Compound	Symmetry	Functional	Result
CdHg6SeTeS5	Cm, no. 8	r2SCAN	G_VRH 14.16 GPa; aggregate Young's modulus Y (VRH) 39.04 GPa; CdHg6SeTe6–CdHg6SeS6 mixing energy (Imm2 endmembers as reference) 6.928 meV per atom; Poisson's ratio (Hill) 0.378; longitudinal acoustic velocity (polycrystalline average) 3.162 km s⁻¹; transverse sound velocity vt of the polycrystalline aggregate 1.400 km s⁻¹
MoWSi3C5	Cm, no. 8	MACE-MPA-0 (machine-learned potential)	G_VRH 76.82 GPa; aggregate Young's modulus Y (VRH) 201.5 GPa; frequency of the highest optical mode at Γ in the computed cell 652.7 cm^-1; W2Si3C5–Mo2Si3C5 mixing energy (Imm2 endmembers as reference) -0.358 meV per atom; Poisson's ratio (Hill) 0.311; longitudinal acoustic velocity (polycrystalline average) 6.780 km s⁻¹
Y3Ga2Sn2	C2/m, no. 12	PET-OMat-S (machine-learned potential)	G_VRH 34.35 GPa; aggregate Young's modulus Y (VRH) 87.14 GPa; frequency of the highest optical mode at Γ in the computed cell 242.2 cm^-1; Poisson's ratio (Hill) 0.269; longitudinal acoustic velocity (polycrystalline average) 4.217 km s⁻¹; transverse sound velocity vt of the polycrystalline aggregate 2.372 km s⁻¹
Cu3AuLi16	I4/m	MACE-MPA-0 (machine-learned potential)	G_VRH 9.02 GPa; aggregate Young's modulus Y (VRH) 23.98 GPa; stiffness matrix element C11 36.42 GPa; stiffness matrix element C12 11.09 GPa; stiffness matrix element C13 21.24 GPa; stiffness matrix element C33 31.85 GPa